Computed values

## thermally driven ALD of Pt on Pt(111) with platinum 2,4-pentanedionate, Pt(C5H7O2)2, followed by HCOOH, doses: 10 Pa for 2 s then 100 Pa for 10 s, with 5 s purges, acac: acetylacetonate
a mean-field microkinetic model on r2SCAN+rVV10//rev-vdW-DF2 (worse than guessing on published processes) results
remark: this model missed its lab check; the model has no sink for the precursor's carbon, so any that stays limits growth
minimum ALD-window substrate temperature (50–400 °C scanned): 400 °C

## thermal ALD of Cu on Cu(111) from Cu(P(CH3)3)Cp, then O2, then H2, doses: 10 Pa for 2 s then 100 Pa for 10 s then 100 Pa for 10 s, with 5 s purges
a mean-field microkinetic model on rev-vdW-DF2 (worse than guessing on published processes) results
remark: this model missed its lab check; the precursor already loosens a ligand as it lands; the model has no sink for the precursor's carbon, so any that stays limits growth; saturation is unsure, as dense layers rebuild the surface; the precursor may go on decomposing, so the real window may end far lower; the film may be impure
minimum ALD-window substrate temperature (50–400 °C scanned): 175 °C

## thermal ALD of TiN on N/Ti-terminated TiN(100) from Ti(CH3)2Cp2, then NH3, doses: 10 Pa for 2 s then 100 Pa for 10 s, with 5 s purges
a mean-field microkinetic model on optB88-vdW//rev-vdW-DF2 (worse than guessing on published processes) results
remark: this model missed its lab check; the model lacks some of a nitride's states, so a lack of growth may be false; the model has no sink for the precursor's carbon, so any that stays limits growth
minimum ALD-window substrate temperature (50–400 °C scanned): 300 °C

## thermal ALD of Ru on Ru(10-15) from Ru(cymene)(chd), then N2H4, doses: 10 Pa for 2 s then 100 Pa for 10 s, with 5 s purges, chd: 1,3-cyclohexadiene, cymene: p-cymene
a mean-field microkinetic model on rev-vdW-DF2 (worse than guessing on published processes) results
remark: this model missed its lab check; every site acts as a step edge in the model; the precursor already loosens a ligand as it lands; the model has no sink for the precursor's carbon, so any that stays limits growth; rests on which adsorbates are assumed to crowd each other; the precursor may go on decomposing, so the real window may end far lower; the film may be impure; by-products leave only because the model's crowding weakens their binding; near this end, growth that counts as self-limited may still rise with the dose
minimum ALD-window substrate temperature (50–400 °C scanned): 400 °C

## thermal ALD of RhSi on Si-terminated MnP-type RhSi(011) (b < a < c) using [RhCl(PF3)2]2 followed by Si2H6, doses: 10 Pa for 2 s then 100 Pa for 10 s, with 5 s purges
a mean-field microkinetic model on rev-vdW-DF2 (worse than guessing on published processes) results
remark: this model missed its lab check; growth from the precursor alone may be false; some by-products' volatility is assumed; saturation is unsure, as dense layers rebuild the surface; the film may be impure; a dose's limit may be the assumed depth at some temperatures; near this end, the deposit may be partly another silicide or the metal; near this end, more of the metal goes into another compound than into the film
minimum ALD-window substrate temperature (50–400 °C scanned): 350 °C

## thermal ALD of Co on Co(0001) from Co(iPr-amd)2, then O2, then NH3, doses: 10 Pa for 2 s then 100 Pa for 10 s then 100 Pa for 10 s, with 5 s purges, iPr-amd: N,N'-diisopropylacetamidinate
a mean-field microkinetic model on rev-vdW-DF2 (worse than guessing on published processes) results
remark: this model missed its lab check; may miss an oxide, with no Hubbard U; the precursor already loosens a ligand as it lands; the model has no sink for the precursor's carbon, so any that stays limits growth; saturation is unsure, as dense layers rebuild the surface; rests on which adsorbates are assumed to crowd each other; the precursor may go on decomposing, so the real window may end far lower; the film may be impure
minimum ALD-window substrate temperature (50–400 °C scanned): 275 °C